Computed values

Within optB88-vdW, Cs2AgIrCl6 (Fm-3m) is found to have a hole effective mass (harmonic mean over directions) of 2.699 m_e.
Ca2CdI6 (C2/m, monoclinic) was studied in r2SCAN+D3(BJ)-ATM, where its hole effective mass (harmonic mean over directions) equals 0.771 m_e.